crystal; symmetry; system; functional; remark; result
ScAl; Pm-3m; K migration by the vacancy mechanism, on Al's site, paired with a vacancy of Al; r2SCAN meta-GGA; -; "Bader charge of K (at the transition state) 0.45 e; magnetic moment of K (at the transition state) 0 μB; relaxation volume (at the transition state) 29.2 Å³; shortest K-Sc distance (at the transition state) 2.80 Å; shortest K-Al distance (at the transition state) 3.16 Å"
K atom inserted into amorphous ZnSnO3; -; q = +1, ensemble mean over amorphous models, lowest-energy site in each; r2SCAN meta-GGA; a learned potential made the glass; "Bader charge of K 0.81 e; net spin moment 0.0 μB"
copper; Fm-3m, #225; vacancy-mediated migration of K, on the Cu sublattice, in a pair with one Cu vacancy; r2SCAN meta-GGA; -; "Bader charge of K (in the lowest state) 0.60 e; magnetic moment of K (in the lowest state) 0 μB; relaxation volume (in the lowest state) 12.7 Å³; shortest K-Cu distance (in the lowest state) 2.54 Å"
RhAl; Pm-3m; K migration by the vacancy mechanism, on Al's site, paired with a vacancy of Al; r2SCAN meta-GGA; -; "Bader charge of K (in the lowest state) 0.53 e; magnetic moment of K (in the lowest state) 0 μB; relaxation volume (in the lowest state) 6.9 Å³; shortest K-Rh distance (in the lowest state) 2.63 Å; shortest K-Al distance (in the lowest state) 3.02 Å"
Nb4N3; I4/mmm, #139; vacancy-mediated migration of K, on the Nb sublattice, in a pair with one Nb vacancy; r2SCAN meta-GGA; -; "Bader charge of K (at the transition state) 0.60 e; magnetic moment of K (at the transition state) 0 μB; relaxation volume (at the transition state) 5.4 Å³; shortest K-N distance (at the transition state) 2.36 Å; shortest K-Nb distance (at the transition state) 2.95 Å"